| crystal | space group | case | functional | Tc (anisotropic Eliashberg, r2SCAN, any SOC correction included) [K] |
|---|---|---|---|---|
| GaTi3N2 | P63/mmc | - | anisotropic Eliashberg theory in r2SCAN | 5.9 |
| MnP-type RhAs | - | - | anisotropic Eliashberg theory in r2SCAN | 0.6 |
| MnP-type PdGe | Pnma | - | anisotropic Eliashberg theory in r2SCAN | 0.0 |
| Ru2Si | Pnma | - | anisotropic Eliashberg theory in r2SCAN | 0.9 |
| MgTi3N4 | R-3m | spin-orbit: if heavy | anisotropic Eliashberg theory in r2SCAN | 8.3 |
| YCBr | C2/m | - | anisotropic Eliashberg theory in r2SCAN | 6.4 |
| Ti3VC4 | R-3m | spin-orbit: if heavy | anisotropic Eliashberg theory in r2SCAN | 2.9 |
| Li3YIn4 | Fmm2 | spin-orbit: if heavy | anisotropic Eliashberg theory in r2SCAN | 1.7 |
| Li3La2Ni2 | Cmmm | - | anisotropic Eliashberg theory in r2SCAN | 2.3 |
| Sc2TiN3 | Immm | spin-orbit: if heavy | anisotropic Eliashberg theory in r2SCAN | 0.9 |
| Cs3Ag7 | Cmmm | - | anisotropic Eliashberg theory in r2SCAN | 0.0 |
| Ti4AlN2 | Cmcm | - | anisotropic Eliashberg theory in r2SCAN | 0.2 |
| Ni3In2S2 | R-3m | - | anisotropic Eliashberg theory in r2SCAN | 0.0 |
| Tb3Ni4Si4 | Immm | - | anisotropic Eliashberg theory in r2SCAN | 2.0 |
| ordered Mg0.5Zn0.5Ni3N | Fm-3m | - | anisotropic Eliashberg theory in r2SCAN | 11.9 |
| Ti4Rh7Ge6 | Im-3m | - | anisotropic Eliashberg theory in r2SCAN | 0.0 |